Within r2SCAN, RaPb2BrF5 [P4/nmm] is found to have a ΔHf of -2.9 eV atom⁻¹. Within r2SCAN, rhombohedral Rb3Tl3ZnF8 [R-3m, rhombohedral] is found to have a ΔHf of -2.4 eV atom⁻¹. trigonal SrYIO6 [P-31c, trigonal] was studied in r2SCAN, where its ΔHf equals -2.1 eV atom⁻¹. Within r2SCAN, orthorhombic LuNiGa [Pnma, orthorhombic] is found to have a ΔHf of -0.7 eV atom⁻¹. Within r2SCAN+rVV10, monoclinic NH4CH2NS2 [Cc, monoclinic] is found to have a ΔHf of -0.3 eV atom⁻¹. tetragonal Ni2PdZn3 [P4/mmm, tetragonal] was studied in r2SCAN, where its ΔHf equals -0.3 eV atom⁻¹. Within r2SCAN, Ba2SrCaPd [P4/mmm] is found to have a ΔHf of -0.3 eV atom⁻¹. Within r2SCAN, Ti4Ge2CO [P-3m1] is found to have a ΔHf of -1.2 eV atom⁻¹. FeSi-type ZrSb was studied in r2SCAN, where its ΔHf equals -0.8 eV atom⁻¹. Sr6As3P [P21/c] was studied in r2SCAN+rVV10, where its ΔHf equals -1.3 eV atom⁻¹. orthorhombic Cs2MnPo2 [Ibam, orthorhombic] was studied in r2SCAN+rVV10, where its ΔHf equals -0.9 eV atom⁻¹. Within r2SCAN, orthorhombic LuCu3Al2 [Cmmm, orthorhombic] is found to have a ΔHf of -0.4 eV atom⁻¹. hexagonal Hf3Ti [P63/mmc, hexagonal] was studied in r2SCAN, where its ΔHf equals 0.0 eV atom⁻¹. Within r2SCAN, monoclinic Pb3MgNb2O9 [Cm, monoclinic] is found to have a ΔHf of -2.3 eV atom⁻¹. Na4TaN3 [Ibca] was studied in r2SCAN, where its ΔHf equals -0.6 eV atom⁻¹. orthorhombic YScNi2 [Amm2, orthorhombic] was studied in r2SCAN, where its ΔHf equals -0.4 eV atom⁻¹.